[HSE06, with r2SCAN's spin-orbit correction] cubic perovskite O3PaRb: calculated band gap in the photodiode = 4.29 eV
[HSE06, with r2SCAN's spin-orbit correction] GaNaO6Si2 (C2/c): calculated band gap in the photodiode = 6.45 eV
[HSE06, with r2SCAN's spin-orbit correction] O8SnZr3 (P-1), wavelength: 193, thickness: 1000, diameter: 30, bias: 2, gap: HSE06, bands: semilocal: calculated band gap in the photodiode = 4.90 eV
[HSE06, with r2SCAN's spin-orbit correction] PdTeBr2 (P-1): calculated band gap in the photodiode = 1.22 eV